| compound | symmetry | system | experiment | method | remark | result |
|---|---|---|---|---|---|---|
| AlCu2IrSc4(10-10) slab | R-3m | thickness t = 6.6 Å | - | DFT-LDA | doubtful: it includes the strain energy of another functional's geometry | surface formation energy 1.94 J m-2 |
| As7Ga3In4 | Cm | - | - | r2SCANh | - | computed maximum bandgap in the neighbourhood of the Fermi energy 0.749 eV; computed ε(lowest unoccupied) − ε(highest occupied) 0.749 eV |
| Hf3ScTe8 | C2/m | - | - | rVV10 | - | avg. interlayer spacing 6.891 Å |
| C4HfMo2N2Ti3 | C2 | - | - | DFT (PBEsol) | - | E_f -0.94 eV per atom |
| Ag6Au5Cu(001) slab | Immm | thickness t = 18.1 Å | - | EAM (force field) | - | surface formation energy 1.09 J m-2 |
| AlNdSi2 | P-3m1 | - | - | MACE-MPA-0 (machine-learned potential) | - | cell volume per atom 20.7 Å³ per atom |
| NbRu3 | P63/mmc | (0001) surface, 6.5 Å film | bulk NbRu3 (phase not stated): band gap = 0 eV (a metal, no gap) | HSEsol | - | computed band-gap energy 0.00 eV |
| Co2Ni3As2 | Ibam | - | - | r2SCAN meta-GGA | - | lattice constant a 5.593 Å; unit cell dimension b 11.08 Å; cell length c 5.184 Å; mass per unit volume 9.172 g/cc; mean nearest-neighbour distance 2.317 Å; minimum nearest-neighbour distance 2.298 Å |